Computed values

Ge4Si (space group C2/m), (100) slab, 5.7 Å film, hydrogen-capped by PBE (remark: doubtful: the cell's symmetry or starting geometry may have kept it from a lower structure) → E_vac − E_CBM 3.3 eV
Fe2CoPt3Ni2 (space group Fmm2) by PBEsol → total magnetic moment per atom 1.2 μB/atom